r²SCAN predicts that La substituting for Ba in BaYCu2Ge2 (space group P-3m1) (1 in 4) has a lattice parameter along the a axis of 4.315 angstrom, a unit cell dimension c of 8.074 angstrom, a ⟨d_NN⟩ (dopant site, 20-fold coordination) of 3.734 angstrom and a ΔV_atom/V_atom of -2.197 %.

HSE03 predicts that Mg(Ca) in CaNiCu4 (space group P-6m2, no. 187) (with 25% magnesium) has an electronic DOS in a window of about ±0.4 eV centered on the Fermi energy of 0.293 states/eV per atom.